monoclinic PdCo<sub>3</sub>Se<sub>8</sub> [C2/m, no. 12] by r2SCAN+rVV10 → optical absorption per unit volume of a small spherical particle in water between 400 and 700 nm 16 μm²/μm³, optical absorption per unit volume of a small spherical particle in water between 700 and 1350 nm 5.7 μm²/μm³
tetragonal In<sub>5</sub>Mg<sub>3</sub>Ba<sub>2</sub> [P-4m2, no. 115] by DFT (r2SCAN) → optical absorption per unit volume of a small spherical particle in water between 400 and 700 nm 15 μm²/μm³, optical absorption per unit volume of a small spherical particle in water between 700 and 1350 nm 5.4 μm²/μm³
rhombohedral IrNi<sub>2</sub>Ba [R3m, no. 160] by DFT (r2SCAN) → optical absorption per unit volume of a small spherical particle in water between 400 and 700 nm 16 μm²/μm³, optical absorption per unit volume of a small spherical particle in water between 700 and 1350 nm 2.7 μm²/μm³
FeB-type PtNd by DFT (r2SCAN) → optical absorption per unit volume of a small spherical particle in water between 400 and 700 nm 14 μm²/μm³, optical absorption per unit volume of a small spherical particle in water between 700 and 1350 nm 7.8 μm²/μm³
orthorhombic PtNiFe<sub>6</sub> [Cmmm, no. 65] by DFT (r2SCAN) → optical absorption per unit volume of a small spherical particle in water between 400 and 700 nm 17 μm²/μm³, optical absorption per unit volume of a small spherical particle in water between 700 and 1350 nm 4.6 μm²/μm³
cubic InFe<sub>4</sub>Ta [F-43m, no. 216] by DFT (r2SCAN) → optical absorption per unit volume of a small spherical particle in water between 400 and 700 nm 13 μm²/μm³, optical absorption per unit volume of a small spherical particle in water between 700 and 1350 nm 4.2 μm²/μm³
orthorhombic Ta<sub>2</sub>Eu<sub>2</sub>O<sub>7</sub> [Cmcm, no. 63] by DFT (r2SCAN) → optical absorption per unit volume of a small spherical particle in water between 400 and 700 nm 4.7 μm²/μm³, optical absorption per unit volume of a small spherical particle in water between 700 and 1350 nm 7.2 μm²/μm³
monoclinic AlAuPd<sub>4</sub> [C2/m, no. 12] by DFT (r2SCAN) → optical absorption per unit volume of a small spherical particle in water between 400 and 700 nm 20 μm²/μm³, optical absorption per unit volume of a small spherical particle in water between 700 and 1350 nm 4.8 μm²/μm³
rhombohedral CuPt<sub>8</sub>Y<sub>3</sub> [R3m, no. 160] by DFT (r2SCAN) → optical absorption per unit volume of a small spherical particle in water between 400 and 700 nm 14 μm²/μm³, optical absorption per unit volume of a small spherical particle in water between 700 and 1350 nm 5.6 μm²/μm³
tetragonal Pd<sub>5</sub>Mg<sub>2</sub>As<sub>2</sub> [P4/mmm, no. 123] by DFT (r2SCAN) → optical absorption per unit volume of a small spherical particle in water between 400 and 700 nm 21 μm²/μm³, optical absorption per unit volume of a small spherical particle in water between 700 and 1350 nm 4.0 μm²/μm³
rhombohedral InZnP [R-3m, no. 166] by DFT (r2SCAN) → optical absorption per unit volume of a small spherical particle in water between 400 and 700 nm 11 μm²/μm³, optical absorption per unit volume of a small spherical particle in water between 700 and 1350 nm 2.6 μm²/μm³
cubic CuAsF<sub>6</sub> [Fm-3m, no. 225] by DFT (r2SCAN) → optical absorption per unit volume of a small spherical particle in water between 400 and 700 nm 24 μm²/μm³, optical absorption per unit volume of a small spherical particle in water between 700 and 1350 nm 8.6 μm²/μm³